When a F_O center (site 2 of 7) in BaCdP2O7 (P-1) (site fraction 1/28) is calculated with DFT-HSE06, the calculated largest spacing between adjacent energy levels near the Fermi level is 3.347 eV, the calculated E_LUMO − E_HOMO is 1.169 eV, the net magnetic moment of the simulation cell (spin only) is 1 μ_B and the largest local magnetic moment (spin contribution) is 0.129 μ_B.
We ran MS-B86bl on Ti5B6 (Cmmm) (remark: doubtful: the average over energy may be far from the value at the Fermi level itself, and can even change the other way) and found that its density of states N(E) averaged over approximately EF ± 0.4 eV is 0.442 states/eV per atom.
We ran MS1 on MnS2 (P63mc) and found that its net magnetization is 1.00 Bohr magnetons per atom.
We ran DFT-PBEsol on a F_Cl center (site 1 of 2) in RbICl6 (C2/m) (site fraction 1/24) and found that its average nearest-neighbor distance at the doped site is 2.004 Å.
When a (11-20) film of Pt2Ag (about 12 Å thick ({110} on the underlying cubic axes), with Cu for the outermost Ag) is calculated with DFT-HSE06, the calculated band gap Eg is 0.00 eV.
When a (100)-oriented SrLaNiO4 surface (I4mm) (3.8 Å thick film) is calculated with DFT-HSE06, the VBM depth below vacuum is 5.03 eV.
We ran DFT-PBEsol on a W_Ta center in BaTa2O6 (C2/m) (site fraction 1/12) (remark: doubtful: two programs disagree under PBEsol) and found that its largest local magnetic moment (spin contribution) is 0.377 μ_B.
When CaZn2Al2 (I4/mmm) is calculated with DFT (LDA), the volume is 18.0 Å³/atom.
When YHBrI (P-3m1) is calculated with rVV10, the enthalpy of formation is -1.62 eV/atom.
When the (11-20) surface of Nb4AlC2P (P-6m2) (7.9 Å film) is calculated with r2SCAN+SOC, the surface energy σ is 2.59 J/m^2.
When a Va_Ba^0 center in Ba3AlN3 (P63/m) (calculated in a cell of 42 atoms) is calculated with DFT-r2SCAN (remark: doubtful: the moment doesn't fit the electron count, so bands are partly filled on this k-mesh), the net magnetic moment of the simulation cell (spin only) is 1.552 μ_B and the largest local magnetic moment (spin contribution) is 0.586 μ_B.
When Mg4SiGeSe8 (F-43m) is calculated with DFT-HSE06, the formation energy referenced to the Fd-3m phases of Mg2SiSe4 and Mg2GeSe4 is -0.910 meV per atom.
We ran DFT (LDA) on Cs3RbBa4As2Sb2 (I4mm) (remark: doubtful: it includes the strain energy of another functional's geometry) and found that its formation energy referenced to the P4mm phases of Cs2Ba2AsSb and Rb2Ba2AsSb is 0.260 meV per atom.
When a Pd_Al center in γ′-Pt3Al (doped with 25% palladium) is calculated with WC+SOC, the density of states N(E) averaged over approximately EF ± 0.4 eV is 0.831 states/eV per atom.
When the (101) surface of Sr4Zn (I4/m) (11.2 Å film) is calculated with PET-MAD-S 1.6 (machine-learned potential), the surface energy σ is 0.52 J/m^2.
When SrPt4Ga2 (P42/mnm) is calculated with DFT-PBEsol, the density of states N(E) averaged over approximately EF ± 0.4 eV is 0.383 states/eV per atom, the Hill-averaged shear modulus GH is 60.90 GPa, the E_VRH is 162.1 GPa, the elastic stiffness c11 is 204.8 GPa, the elastic stiffness c12 is 140.7 GPa and the elastic stiffness c13 is 123.4 GPa.